Simulation summary

formula; symmetry; case; method; remark; result
YZr2F11; Ibam; (112) surface, ending in half a plane of F over F; r²SCAN; -; perpendicular relaxation of the outermost fluorine atoms away from the slab's central plane -1.39 angstrom
copper magnesium oxide (Cu2MgO4); I41/a; N_O; r²SCAN with HSE06 band edges; -; "charge-state transition level (+/0) referenced to the VBM 1.76 eV; charge-state transition level (+/0) under the CBM 0.36 eV"
T-O4TaY; I41/a; Cl_O; HSE; further charges may be stable; "charge-state transition level (+/0) referenced to the VBM 4.73 eV; charge-state transition level (+/0) under the CBM 1.33 eV; charge-state transition level (0/−) referenced to the VBM 4.75 eV; charge-state transition level (0/−) under the CBM 1.31 eV"
AgI3O8; Pnc2; H_i; HSE; -; "charge-state transition level (+/−) referenced to the VBM 2.08 eV; charge-state transition level (+/−) under the CBM 1.65 eV"
ordered BaHf0.5Ti0.5O3; P4mm; Hf_Ba; HSE; further charges may be stable; "charge-state transition level (2+/+) referenced to the VBM 3.63 eV; charge-state transition level (2+/+) under the CBM 0.42 eV"
calcium phosphide (CaP); P-62m; O_P, site 4h at 1/3 2/3 0.2, in the growth that favours it most; r²SCAN with HSE06 band edges; -; "formation energy at the VBM for charge state +1 2.28 eV; formation energy at the VBM for charge state 0 2.22 eV; formation energy at the VBM for charge state -1 2.28 eV"
Ba2B4Se13; P21/c; N on Se's site, site 4e at 0.09 0.12 0.49; HSE; -; "charge-state transition level (+/0) referenced to the VBM 0.58 eV; charge-state transition level (+/0) under the CBM 1.67 eV; charge-state transition level (0/−) referenced to the VBM 0.73 eV; charge-state transition level (0/−) under the CBM 1.52 eV"
Y2NiRu; P4/mmm; (001) surface, ending in half a plane of Ni over Y; r²SCAN; -; tensile surface stress τ averaged over in-plane directions -0.4 N/m
intermetallic BaPd5; P6/mmm; (10-10) slab, top layer BaPd, then Pd and, on the other side, top layer Pd, then 2 Pd; r²SCAN; -; "mean surface energy γ 1.27 J/m²; mean direction-averaged surface stress (tensile positive) 0.8 N/m"
calcium gallium nitride (Ca3Ga2N4); C2/c; (100) slab, top layer a half layer of Ca, then CaN, from the bulk band edges; HSE; -; VBM depth below vacuum 2.38 eV
calcium copper zinc phosphide (Ca2CuZn2P3); P63/mmc; v_Cu; r²SCAN with HSE06 band edges; -; "no. of unpaired electrons for defect charge 0 1; no. of unpaired electrons for defect charge -1 0.00"
cubic Hf3N4; -; Li_i; HSE; -; "charge-state transition level (+/0) referenced to the VBM 1.95 eV; charge-state transition level (+/0) under the CBM 0.00 eV"
6H-perovskite Ba3Ir2LaO9; -; (021) slab, top layer La, then Ba; r²SCAN; -; electron work function 2.15 eV
calcium chromium nickel arsenide (CaCrNiAs2); I-4m2; (001) slab, top layer a half layer of Ca, then As; r²SCAN; -; "site-projected magnetic moment of the outermost Ni atoms 0.57 Bohr magnetons; site-projected magnetic moment of the outermost Cr atoms 2.63 Bohr magnetons"
Ge7P12Sr; R-3; (11-20) slab, top layer a half layer of SrGe, then P, from the bulk band edges; r²SCAN; -; VBM depth below vacuum 4.81 eV
WBe12; I4/mmm; (101) surface, ending in half a plane of Be over Be and 4 Be; r²SCAN; -; electron work function 4.70 eV